Computed values

According to PBE, orthorhombic FeCoF₄ (Cmmm) (-1.6% uniaxial strain along [010]) has a magnetic moment of 0.21 μB/atom.